Simulation summary

[PBEsol+DMFT] Co4AgNiAl2 (No. 65): largest long-lived d-shell local moment in the paramagnetic state = 0.674 Bohr magnetons, highest instantaneous on-site magnetic moment of the d electrons = 1.510 Bohr magnetons, quasiparticle mass enhancement = 2.104
[PBEsol+DMFT] MnFe2Si (No. 221) (remark: not the ground state): largest long-lived d-shell local moment in the paramagnetic state = 3.037 Bohr magnetons, highest instantaneous on-site magnetic moment of the d electrons = 3.331 Bohr magnetons
[PBEsol+DMFT] Mo2VS6 (No. 12): largest long-lived d-shell local moment in the paramagnetic state = 0.417 Bohr magnetons, highest instantaneous on-site magnetic moment of the d electrons = 1.783 Bohr magnetons, quasiparticle mass enhancement = 1.336
[PBEsol+DMFT] NbTa3B4 (No. 25): largest long-lived d-shell local moment in the paramagnetic state = 0.000 Bohr magnetons, highest instantaneous on-site magnetic moment of the d electrons = 1.678 Bohr magnetons, quasiparticle mass enhancement = 1.017
[PBEsol+DMFT] MnF2 (manganese(II) fluoride) (No. 139): largest long-lived d-shell local moment in the paramagnetic state = 4.929 Bohr magnetons, highest instantaneous on-site magnetic moment of the d electrons = 4.936 Bohr magnetons
[PBEsol+DMFT] NbNi4 (R-3m): largest long-lived d-shell local moment in the paramagnetic state = 0.331 Bohr magnetons, highest instantaneous on-site magnetic moment of the d electrons = 1.722 Bohr magnetons, quasiparticle mass enhancement = 2.167
[PBEsol+DMFT] TaV2C2 (No. 71): largest long-lived d-shell local moment in the paramagnetic state = 0.098 Bohr magnetons, highest instantaneous on-site magnetic moment of the d electrons = 1.750 Bohr magnetons, quasiparticle mass enhancement = 1.141
[PBEsol+DMFT] MnNi2As (P4/mmm): largest long-lived d-shell local moment in the paramagnetic state = 2.921 Bohr magnetons, highest instantaneous on-site magnetic moment of the d electrons = 3.217 Bohr magnetons
[PBEsol+DMFT] ZrTi2SnS8 (No. 156): largest long-lived d-shell local moment in the paramagnetic state = 0.000 Bohr magnetons, highest instantaneous on-site magnetic moment of the d electrons = 1.420 Bohr magnetons
[PBEsol+DMFT] Zr3VCN3 (P4/mmm), on the lattice of Zr3HfCN3: largest long-lived d-shell local moment in the paramagnetic state = 2.369 Bohr magnetons, highest instantaneous on-site magnetic moment of the d electrons = 2.694 Bohr magnetons
[PBEsol+DMFT] InCoSb (No. 216): largest long-lived d-shell local moment in the paramagnetic state = 0.176 Bohr magnetons, highest instantaneous on-site magnetic moment of the d electrons = 1.348 Bohr magnetons, quasiparticle mass enhancement = 1.331
[PBEsol+DMFT] VB2F8 (No. 12): largest long-lived d-shell local moment in the paramagnetic state = 2.988 Bohr magnetons, highest instantaneous on-site magnetic moment of the d electrons = 3.001 Bohr magnetons